r2SCAN+rVV10 gives Ba3Si2P4 [C2/c] a VB1–VB2 splitting of 0.08 eV.

r2SCAN meta-GGA predicts that ordered Ba₀.₅Sr₀.₅O₂ [C2/m] has a VB1–VB2 splitting of 0.03 eV.

r2SCAN meta-GGA predicts that Tl2CaF8 [C2/m] has a VB1–VB2 splitting of 0.00 eV.

r2SCAN meta-GGA predicts that K₂HfCl₂F₄ [C2/m] has a VB1–VB2 splitting of 0.00 eV.

r2SCAN+rVV10 predicts that C14H8Cl2 [P-1] has a VB1–VB2 splitting of 0.02 eV.

r2SCAN meta-GGA gives CaHf(AsO₄)₂ [I-4m2] a VB1–VB2 splitting of 0.07 eV.

r2SCAN+rVV10 predicts that thallium terbium dysprosium telluride (Tl₃Tb₂DyTe₆) [C2/m] has a VB1–VB2 splitting of 0.91 eV.

r2SCAN+rVV10 gives TiHSeBr [R3m] a VB1–VB2 splitting of 0.69 eV.

r2SCAN+rVV10 gives Rb₂ThCl₄F₂ [C2/m] a VB1–VB2 splitting of 0.12 eV.

r2SCAN meta-GGA gives NaLi₃(NO₃)₄ [R32] a VB1–VB2 splitting of 0.22 eV.

r2SCAN+rVV10 predicts that H10B2N2 [Pc] has a VB1–VB2 splitting of 0.08 eV.

r2SCAN+rVV10 predicts that silver scandium zirconium selenide (AgScZrSe₄) [Imma] has a VB1–VB2 splitting of 0.00 eV.

r2SCAN meta-GGA predicts that intermetallic TaFeOsGa [F-43m] has a VB1–VB2 splitting of 0.00 eV.

r2SCAN+rVV10 predicts that cesium strontium calcium chloride (Cs₂SrCaCl₆) [Fm-3m] has a VB1–VB2 splitting of 0.00 eV.

r2SCAN+rVV10 predicts that C₆H₄S₄ [P2₁/c] has a VB1–VB2 splitting of 0.00 eV.

r2SCAN meta-GGA gives Sm₄Si₂O₇S₃ [I4₁/amd] a VB1–VB2 splitting of 0.00 eV.

r2SCAN+rVV10 gives C9H9BrCuN5 [P-1] a VB1–VB2 splitting of 0.12 eV.

r2SCAN+rVV10 predicts that InGaSeS [P-3m1] has a VB1–VB2 splitting of 1.06 eV.

r2SCAN+rVV10 predicts that RbMg4BiSb2 [P4/mmm] has a VB1–VB2 splitting of 0.09 eV.

r2SCAN meta-GGA predicts that Tl6TeO6 [R-3] has a VB1–VB2 splitting of 0.00 eV.

r2SCAN+rVV10 predicts that Rb₂TaOCl₅ [I4mm] has a VB1–VB2 splitting of 0.00 eV.

r2SCAN meta-GGA gives NaTlO2 [R-3m] a VB1–VB2 splitting of 0.00 eV.

r2SCAN meta-GGA predicts that MgV2Te2O10 [P-1] has a VB1–VB2 splitting of 0.51 eV.

r2SCAN meta-GGA predicts that Ba5Ga6F2 [P-3c1] has a VB1–VB2 splitting of 0.08 eV.

r2SCAN meta-GGA gives lithium cerium sulfide (Li₈CeS₆) [R-3] a VB1–VB2 splitting of 0.00 eV.

r2SCAN meta-GGA predicts that LaScGeO₅ [C2/c] has a VB1–VB2 splitting of 0.02 eV.

r2SCAN meta-GGA predicts that cesium lanthanum palladium oxide (CsLaPdO₃) [C2/m] has a VB1–VB2 splitting of 0.09 eV.

r2SCAN meta-GGA predicts that NaAcCd2O4 [I4/mmm] has a VB1–VB2 splitting of 0.00 eV.

r2SCAN+rVV10 predicts that KAs₄O₆I [P6/mmm] has a VB1–VB2 splitting of 1.14 eV.

r2SCAN meta-GGA predicts that potassium lutetium chromium oxide (KLuCr₂O₈) [P-3m1] has a VB1–VB2 splitting of 0.04 eV.

r2SCAN meta-GGA gives strontium bismuth oxide (Sr₂Bi₂O₅) [P2₁/c] a VB1–VB2 splitting of 0.01 eV.

r2SCAN+rVV10 predicts that C₂H₆KN₄O₄P [Fdd2] has a VB1–VB2 splitting of 0.00 eV.